Simulation summary

NbRh2Cu (P4/mmm) by r²SCAN → resistivity from phonons at 300 K (in the basal plane) 11.44 μΩ cm, resistivity from phonons at 300 K (along c) 13.91 μΩ cm, electron-phonon coupling constant λ 0.169, electrons' mean free path at 300 K 21.44 nm
Mn2FeCoAl8 (I4/mmm, #139) by HSE06 → net moment 0.30 μB per atom
LiSi2P3 (Imm2), +1.5% shear strain between [001] and [100] by r²SCAN → energy relative to the unstrained cell 0.627 meV/atom, shear stress 0.700 GPa
Cd2Be2STe3 (P3m1, #156) by PBEsol → volume 25.7 Å³ per atom
Al4BNAs4 (R3m, #160), fixed Al4BNP4 cell by LDA → density of states within about 0.2 eV of the Fermi level 0.064 states/eV per atom
Rb2PtF4Cl2 (I4/mmm, #139) by r²SCAN → density 4.603 g/cm³, mean distance to the nearest neighbour 2.303 Å, lattice constant a 6.714 Å, mean distance from the Rb site to its 12 nearest neighbours 3.233 Å
Mg5SeTe4 (I-4m2) by PBEsol+D3(BJ) → bulk modulus 42 GPa
Zr3Sc3Ru2Pd4 (I4/mmm, #139), (110) in-plane biaxial strain of +0.8% by HSE06 → volume 17.9 Å³ per atom
BaMgB2O5 (C2), -1% biaxial strain in the (100) plane by HSE06 (remark: without LO-TO splitting) → top optical phonon 1401 cm⁻¹
PdSbAs (Pmn2_1, #31) by HISS → lowest optical phonon at the zone centre (negative if imaginary) 86.35 cm⁻¹
Li4Rh4PbSi3 (I4mm, #107) by PBEsol → bulk modulus 60 GPa
Ti2CO (P4/mmm, #123) by r²SCAN → volume 9.8 Å³ per atom
Na2Li2SnO4 (C2/m, #12), +1.5% uniaxial deformation along [100] by PBEsol (remark: without LO-TO splitting) → top optical phonon 584 cm⁻¹
InGaSe2 (R3m, #160) by HSE06+D3(BJ) (remark: without LO-TO splitting) → top optical phonon 306 cm⁻¹
Heusler Fe2MnGa by LDA (remark: not the ground state) → density of states within about 0.2 eV of the Fermi level 0.626 states/eV per atom, mean Fermi velocity 1.470 10⁵ m/s, spin polarisation near the Fermi level 80.32 %, largest spin moment on one atom 2.495 μB
Cu2HgSnSe3Te (Cm, #8), (010) in-plane biaxial strain of -1.5% by LDA → calculated band gap 0.00 eV